DFT results

At the DFT-r2SCAN level, the (11-2) surface of BaHfP2O8 (space group C2/m) (O-terminated, with O, O and PO beneath) shows an outer atoms move out from slab middle (O) of -0.21 Å.